- monoclinic hafnium(IV) oxide in No. 14, defect pair of C replacing O and La replacing Hf, O site, CN = 3 (Hf), d_avg = 2.08 Å, M = 1 μB (q = +2), 2 μB (q = +1), metastable at q = +2: HISS (remark: it has rearranged away from the named sites; one charge is never the lowest (negative U); such values missed their lab check) emission width at 0 K (electron capture at charge +2) 0.61 eV
- Si (elemental silicon), defect pair of a substitutional B atom and a substitutional S atom, total magnetization (μB): 0 for q = +1, 1 for q = 0: DD-r2SCAN (remark: such values missed their lab check) emission width at 0 K (electron capture at charge +1) 0.08 eV, emission width at 0 K (hole capture at charge 0) 0.09 eV